| compound | symmetry | theory | result |
|---|---|---|---|
| Mg3MoO6 | R3 | r2SCAN+rVV10 | lowest optic-mode frequency ω_opt,min 207 cm⁻¹; max. Gamma-point phonon frequency (incl. LO/TO splitting) 815 cm⁻¹; combined spectral width of the hyperbolic regions 284 cm⁻¹; lowest polar transverse optical phonon frequency ωTO 207 cm⁻¹ |
| Mn2InMo3Se8 | R-3m | r²SCAN | lowest optic-mode frequency ω_opt,min 50 cm⁻¹ |
| Li2SiSe3 | Cmc2_1 | r2SCAN+D4 | lowest optic-mode frequency ω_opt,min 54 cm⁻¹; max. Gamma-point phonon frequency (incl. LO/TO splitting) 499 cm⁻¹; combined spectral width of the hyperbolic regions 130 cm⁻¹; lowest polar transverse optical phonon frequency ωTO 296 cm⁻¹ |
| CaVO2 | R-3m | r²SCAN | lowest optic-mode frequency ω_opt,min 217 cm⁻¹ |
| Ti2Zn2Al | I4/mmm | r²SCAN | lowest optic-mode frequency ω_opt,min 131 cm⁻¹; ω_max(Γ) without LO-TO splitting 317 cm⁻¹; root mean square phonon frequency ω_rms 183 cm⁻¹ |
| tetragonal spinel manganese orthotitanate | - | r2SCAN+U | lowest optic-mode frequency ω_opt,min 91 cm⁻¹ |
| pseudobrookite-type ferrous dititanate | - | r2SCAN+U | lowest optic-mode frequency ω_opt,min 101 cm⁻¹ |
| Ge2MoO6 | C2/c | r2SCAN+U+rVV10 | lowest optic-mode frequency ω_opt,min 76 cm⁻¹ |
| cobalt(II) chromite spinel | - | r2SCAN+U | lowest optic-mode frequency ω_opt,min 198 cm⁻¹ |
| PbSnTe2 | R-3m | r2SCAN+rVV10 | lowest optic-mode frequency ω_opt,min 16 cm⁻¹; max. Gamma-point phonon frequency (incl. LO/TO splitting) 126 cm⁻¹ |
| TiV2O4 | Fd-3m | r2SCAN+U | lowest optic-mode frequency ω_opt,min 182 cm⁻¹ |
| Y3VO6 | R-3 | r2SCAN+U | lowest optic-mode frequency ω_opt,min 109 cm⁻¹ |
| Cs2MnSnTe4 | Fddd | r2SCAN+rVV10 | lowest optic-mode frequency ω_opt,min 20 cm⁻¹ |
| monoclinic FePO4 | P21/c | r2SCAN+U | lowest optic-mode frequency ω_opt,min 91 cm⁻¹ |
| pyrochlore gadolinium zirconate | - | r²SCAN | lowest optic-mode frequency ω_opt,min 39 cm⁻¹ |
| MnNbCl6 | P-31c | r2SCAN+U | lowest optic-mode frequency ω_opt,min -105 cm⁻¹ |
| silicon(IV) selenide (SiSe2) | P2_1/c | r2SCAN+D4 | lowest optic-mode frequency ω_opt,min 27 cm⁻¹; max. Gamma-point phonon frequency (incl. LO/TO splitting) 496 cm⁻¹; combined spectral width of the hyperbolic regions 93.8 cm⁻¹; lowest polar transverse optical phonon frequency ωTO 374 cm⁻¹ |